Calculated properties

When rhombohedral MgZn4S5 (magnesium zinc sulfide) (space group R-3m) is calculated with GW (G0W0 from r2SCAN), the calculated Eg^dir is 1.581 eV.
We ran r2SCAN meta-GGA on trigonal LaHfNbO6 (lanthanum hafnium niobium oxide) (space group P-31c) (-1% isotropic strain within the (0001) plane) and found that its calculated Eg^dir is 4.337 eV.
We ran HSE06 hybrid DFT on trigonal HfZr2C3 (hafnium zirconium carbide) (space group P3m1) (+1.6% isotropic strain within the (0001) plane) and found that its calculated Eg^dir is 0.902 eV, its E_strained − E_unstrained is 6.320 meV/atom and its average in-plane stress (σxx + σyy)/2 (tensile > 0) is 3.840 GPa.
When monoclinic Rb2SrCd2S4 (rubidium strontium cadmium sulfide) (space group C2/m) (-2% isotropic strain within the (001) plane) is calculated with r2SCAN+D3(BJ), the calculated Eg^dir is 2.308 eV.
When monoclinic Sr2Li2HfSe5 (strontium lithium hafnium selenide) (space group C2/m) (-1.5% (001) biaxial strain, out-of-plane dimension fixed) is calculated with HSE06 hybrid DFT, the calculated Eg^dir is 1.814 eV, the E_strained − E_unstrained is 4.095 meV/atom and the average in-plane stress (σxx + σyy)/2 (tensile > 0) is -1.848 GPa.
We ran GW (G0W0 from HSE06) on tetragonal KN3 (ε_[100] = -3%, uniaxial) and found that its calculated Eg^dir is 7.703 eV.
When tetragonal Tl2HSBr (space group P4mm) is calculated with DFT (PBEsol), the calculated Eg^dir is 1.154 eV.
We ran TASK on delafossite CuAlO2 (space group R-3m) (uniaxial strain ∥ [11-20]: +1.6%, transverse dimensions constant) and found that its calculated Eg^dir is 3.345 eV.
When monoclinic CaLaAgSe3 (calcium lanthanum silver selenide) (space group P21/m) is calculated with DFT (PBEsol), the calculated Eg^dir is 1.078 eV.
When rhombohedral Na2SnTeO6 (space group R3) (ε_[0001] = -1%, uniaxial) is calculated with DFT-LDA, the calculated Eg^dir is 2.703 eV.
We ran r2SCANh on orthorhombic CsAuSe (cesium gold selenide) (space group Cmcm) and found that its calculated Eg^dir is 2.853 eV.
We ran r2SCAN meta-GGA on moissanite-6H (SiC) (+3% isotropic strain within the (11-20) plane) and found that its calculated Eg^dir is 3.341 eV. When unstrained SiC (3C, F-43m) is measured, the smallest direct gap is 6.0 eV (298 K).
We ran HSE06 hybrid DFT on orthorhombic CdMgS2 (cadmium magnesium sulfide) (space group Pmn21) (ε_[001] = +2.4%, uniaxial) and found that its calculated Eg^dir is 2.980 eV.
When MgCuP (space group P63mc) is calculated with HSE06 hybrid DFT, the calculated Eg^dir is 1.250 eV.
We ran HSE06 hybrid DFT on rhombohedral InAl3AsSb3 (space group R3m) (using the InAl3PSb3 cell parameters) and found that its calculated Eg^dir is 1.433 eV.
We ran HSE06 hybrid DFT on hexagonal NaAlSbH (space group P63mc) and found that its calculated Eg^dir is 2.778 eV.
When BaZnBO3F (space group P-6) is calculated with RS-DDH, the calculated Eg^dir is 7.634 eV.
We ran LAK on rhombohedral HfZrRh2Sb2 (hafnium zirconium rhodium antimonide) (space group R3m) and found that its calculated Eg^dir is 1.858 eV.
We ran MGGAC on orthorhombic PNO (space group I212121) and found that its calculated Eg^dir is 6.843 eV.
When CdBe7S5Se3 (space group P3m1) is calculated with DD-r2SCANH, the calculated Eg^dir is 3.514 eV.
We ran B3LYP on tetragonal Cd2SSe (space group P-4m2) (+3% isotropic strain within the (110) plane) and found that its calculated Eg^dir is 1.720 eV.
We ran HSE06 hybrid DFT on BaTiP2S8 (space group P-3) (+3% biaxial strain in the (0001) plane) and found that its calculated Eg^dir is 1.732 eV.
We ran GW (G0W0 from r2SCAN) on monoclinic Li2CaI4 (lithium calcium iodide) (space group C2/m) and found that its calculated Eg^dir is 6.498 eV.
We ran HSE06 hybrid DFT on Al3PSb2 (space group I-4m2) (at 6 GPa) and found that its calculated Eg^dir is 1.468 eV.